r²SCAN+rVV10 with HSE06 band edges gives interstitial H in In2Ta3Cl9 (space group C2/m) (in the growth that favours it most) a formation energy with Fermi level in mid gap of 1.33 eV.